ordered W$_{1.5}$Mo$_{1.5}$Ni (P4mm), shear strain of +1.5% between the [001] and [110] directions
functional: MS-PBEl
mean density of states in a window of roughly ±0.2 eV centred on E$_{F}$: 0.798 states/eV per atom

Ti$_{5}$Si (R32), under 2.5 GPa
functional: rSCAN
mean density of states in a window of roughly ±0.2 eV centred on E$_{F}$: 0.806 states/eV per atom

AlRuNb$_{4}$C$_{2}$ (P$\bar{6}$m2)
functional: MS1
mean density of states in a window of roughly ±0.2 eV centred on E$_{F}$: 0.455 states/eV per atom

Nb$_{2}$VCN$_{2}$ (P$\bar{3}$m1), at the lattice parameters of TaNb$_{2}$CN$_{2}$
functional: DFT-LDA
mean density of states in a window of roughly ±0.2 eV centred on E$_{F}$: 0.654 states/eV per atom
largest local spin magnetic moment μ$_{spin}$: 0.000 μ_B

Al$_{2}$Pd (Fm$\bar{3}$m), under 16 GPa
functional: HSE
mean density of states in a window of roughly ±0.2 eV centred on E$_{F}$: 0.306 states/eV per atom
average Fermi velocity: 12.81 10⁵ m/s

Fe2Se3 (R-3c)
functional: GGA-PBEsol
mean density of states in a window of roughly ±0.2 eV centred on E$_{F}$: 0.661 states/eV per atom

InLa$_{3}$O (Pm$\bar{3}$m), at the lattice parameters of Gd$_{3}$InO
functional: BEEF-vdW
mean density of states in a window of roughly ±0.2 eV centred on E$_{F}$: 0.636 states/eV per atom

rutile VO$_{2}$, ε_[110] = -1.5%, uniaxial
functional: BEEF-vdW
mean density of states in a window of roughly ±0.2 eV centred on E$_{F}$: 0.516 states/eV per atom
degree of spin polarisation around E$_{F}$: 99.36 %
largest local spin magnetic moment μ$_{spin}$: 1.076 μ_B

Al$_{4}$BN$_{4}$As (R3m)
functional: vdW-DF
mean density of states in a window of roughly ±0.2 eV centred on E$_{F}$: 0.104 states/eV per atom

UNiGa5 (P4/mmm)
functional: r²SCAN
remark: not the ground state
mean density of states in a window of roughly ±0.2 eV centred on E$_{F}$: 0.567 states/eV per atom
degree of spin polarisation around E$_{F}$: 21.25 %
largest local spin magnetic moment μ$_{spin}$: 2.168 μ_B

Bi$_{3}$Ag$_{2}$Au$_{4}$ (C2/m)
functional: vdW-DF-cx
mean density of states in a window of roughly ±0.2 eV centred on E$_{F}$: 0.379 states/eV per atom

SnZrHfSe$_{6}$ (P3m1), under 0.5 GPa
functional: GGA-PBEsol
mean density of states in a window of roughly ±0.2 eV centred on E$_{F}$: 0.396 states/eV per atom

Ga$_{2}$Pd$_{2}$PtLa (Cmmm)
functional: mBEEF
mean density of states in a window of roughly ±0.2 eV centred on E$_{F}$: 0.447 states/eV per atom

Sn$_{2}$Nb$_{5}$V (P$\bar{4}$m2), +1.6% (100) biaxial strain, out-of-plane dimension fixed
functional: GGA-PBEsol
remark: doubtful: the cells may differ in a second way, such as a distortion that only some of them made, so their differences needn't come from the stated change
mean density of states in a window of roughly ±0.2 eV centred on E$_{F}$: 1.399 states/eV per atom
total energy per atom referenced to zero strain: 8.405 meV per atom
average of the two in-plane principal stresses (tension taken as positive): 5.503 GPa

Cu$_{2}$BaP$_{2}$ (P4/nmm), +3% biaxial strain parallel to (001)
functional: r²SCAN
mean density of states in a window of roughly ±0.2 eV centred on E$_{F}$: 0.417 states/eV per atom
average of the two in-plane principal stresses (tension taken as positive): 4.171 GPa

CoPt3Ni2Si3 (Imm2), +1.5% uniaxial strain along [001]
functional: HISS
mean density of states in a window of roughly ±0.2 eV centred on E$_{F}$: 0.366 states/eV per atom

RhTa$_{4}$ (I4/m)
functional: GGA-PBEsol
mean density of states in a window of roughly ±0.2 eV centred on E$_{F}$: 0.674 states/eV per atom

SnTiSSe$_{3}$ (Cm)
functional: r²SCAN+rVV10
mean density of states in a window of roughly ±0.2 eV centred on E$_{F}$: 0.234 states/eV per atom

ZrHfI$_{4}$Cl$_{2}$ (C2), -2% biaxial strain parallel to (001)
functional: r²SCAN
remark: doubtful
mean density of states in a window of roughly ±0.2 eV centred on E$_{F}$: 0.331 states/eV per atom

Ni$_{4}$PtFe$_{3}$ (C2/m), -1.5% biaxial strain parallel to (010)
functional: TM
mean density of states in a window of roughly ±0.2 eV centred on E$_{F}$: 0.636 states/eV per atom
degree of spin polarisation around E$_{F}$: -50.48 %
largest local spin magnetic moment μ$_{spin}$: 2.817 μ_B

Sn$_{2}$Ag$_{2}$Sr (P4/nmm)
functional: HSEsol
remark: doubtful
mean density of states in a window of roughly ±0.2 eV centred on E$_{F}$: 0.426 states/eV per atom

U2Pt2In (P4/mbm)
functional: rev-vdW-DF2+SOC
remark: not the ground state
mean density of states in a window of roughly ±0.2 eV centred on E$_{F}$: 2.175 states/eV per atom
largest local spin magnetic moment μ$_{spin}$: 1.253 μ_B
magnitude of the largest atomic orbital magnetic moment: 1.762 μ_B

Pt2Tl3 (P-3m1)
functional: HSE12s
mean density of states in a window of roughly ±0.2 eV centred on E$_{F}$: 0.189 states/eV per atom
polycrystalline shear modulus in the Voigt-Reuss-Hill approximation: 18.97 GPa
Young's modulus E in the Hill approximation: 53.15 GPa
elastic constant C$_{11}$: 99.29 GPa
elastic constant C$_{12}$: 78.28 GPa
elastic constant C$_{13}$: 74.50 GPa

VMoHfS$_{6}$ (P312)
functional: vdW-DF-C09
mean density of states in a window of roughly ±0.2 eV centred on E$_{F}$: 0.623 states/eV per atom
largest local spin magnetic moment μ$_{spin}$: 0.001 μ_B